## near-interface Zn_Al in an a-Al2O3/a-In3GaZn2O8 stack, layer: amorphous Al2O3, distance from interface 1: 0.3 Å, bonded atoms: 4 O
HSE06 results
remark: one site in one model; involves a charge at which the stack's own anions bond to each other; this method missed its lab check
defect effective U parameter centered on charge state 0: 0.62 eV

## O_i point defect near the interface of a-Al2O3 on a-InGaZnO4, position 6.0 Å into a-InGaZnO4 from interface 2, 2 O nearest neighbours at charge +2, 1 Ga + 3 In + 1 Zn nearest neighbours at charge -2
HSE06 results
remark: one site in one model; the defect moves or rebonds away from this site; not converged with the cell's size; this method missed its lab check
defect effective U parameter centered on charge state 0: 1.24 eV

## oxygen interstitial (O_i) in the vicinity of the SiO2–4H-SiC(11-20) interface, 1.0 Å inside a-SiO2 from interface 2, Si coordination number 2 (q = +2) and 2 (q = -2)
r2SCAN results
remark: one site in one model; its rebonding leaves an atom further out short of a bond; the same calculation in HSE06 missed its lab check
defect effective U parameter centered on charge state -1: -1.01 eV